First-principles data

According to r²SCAN, tetragonal TaNbPd (#129) has a ΔEf of -0.27 eV per atom.
According to r²SCAN+rVV10, monoclinic RuO(NO₃)₂ (#12) has a ΔEf of -0.51 eV per atom.
At the r²SCAN level, Ti2Mn (I4/mmm) shows a ΔEf of -0.06 eV per atom.
According to r²SCAN, orthorhombic CuScZrS₄ (#74) has a ΔEf of -1.65 eV per atom.
According to r²SCAN, CaMg3Nb5 (P4/nmm) has a ΔEf of 0.01 eV per atom.
At the r²SCAN+rVV10 level, ScSn2Bi3 (Pm) shows a ΔEf of -0.24 eV per atom.
According to r²SCAN+rVV10, Mo3Te5 (P63/mmc) has a ΔEf of -0.08 eV per atom.
At the r²SCAN level, monoclinic K₄FeTe₃ (#9) shows a ΔEf of -0.93 eV per atom.
According to r²SCAN+rVV10, orthorhombic TiSi₂N₄ (#62) has a ΔEf of -1.39 eV per atom.
At the r²SCAN+rVV10 level, monoclinic Li₃CaCuTe₃ (#11) shows a ΔEf of -1.12 eV per atom.
At the r²SCAN level, tetragonal Tb₂FeCoC₂ (#132) shows a ΔEf of -0.35 eV per atom.
At the r²SCAN level, triclinic Cu₂SiO₃ (#1) shows a ΔEf of -1.69 eV per atom.
At the r²SCAN level, tetragonal Mn₆Zn₂CN (#123) shows a ΔEf of -0.25 eV per atom.
According to r²SCAN+rVV10, trigonal zinc tin antimonide (#156) has a ΔEf of 0.09 eV per atom.
According to r²SCAN+rVV10, La2TiWS6 (P21/m) has a ΔEf of -1.82 eV per atom.
According to r²SCAN, orthorhombic ScIn₂N₃ (#36) has a ΔEf of -0.69 eV per atom.
According to r²SCAN+rVV10, monoclinic Y₃CuAs₂O₂ (#11) has a ΔEf of -2.35 eV per atom.
In experiments on Zr3Si (P42/n), the formation enthalpy is -52 kcal/mol (single crystal, 298.15 K). According to r²SCAN, tetragonal Zr₃Si (#86) has a ΔEf of -0.60 eV per atom.
According to r²SCAN+rVV10, monoclinic FeRuP₃ (#12) has a ΔEf of -0.40 eV per atom.
At the r²SCAN level, tetragonal CaAu₃BiF₂ (#99) shows a ΔEf of -1.42 eV per atom.
According to r²SCAN+rVV10, monoclinic Sc₃InSe₄ (#10) has a ΔEf of -1.70 eV per atom.
At the r²SCAN level, tetragonal Li₅BiO (#123) shows a ΔEf of -1.05 eV per atom.
At the r²SCAN+rVV10 level, orthorhombic GaSnSbSe₅ (#62) shows a ΔEf of -0.46 eV per atom.
At the HSE06 level, trigonal PbRu₂O₆ (#162) shows a ΔEf of -1.00 eV per atom.
At the r²SCAN level, tetragonal FeAl₃N₄ (#111) shows a ΔEf of -1.22 eV per atom.
At the r²SCAN+rVV10 level, monoclinic K₂TeSe₃ (#14) shows a ΔEf of -0.83 eV per atom.
According to r²SCAN+D4, triclinic C₂₆H₂₆O₂N₁₀S₁₄ (#2) has a ΔEf of 0.04 eV per atom.
According to r²SCAN+rVV10, MoH2F8 (P21) has a ΔEf of -2.33 eV per atom.
At the r²SCAN level, K3Ta2TcO8F (Cmcm) shows a ΔEf of -2.64 eV per atom.
According to r²SCAN+rVV10, tetragonal YZn₃Ga (#107) (spin-paired calculation) has a ΔEf of -0.47 eV per atom.
According to r²SCAN+rVV10, trigonal Cu₃Nb₂N₃S (#156) has a ΔEf of -0.47 eV per atom.
At the r²SCAN+rVV10 level, rhombohedral AgNbSiS₄ (#166) shows a ΔEf of -0.75 eV per atom.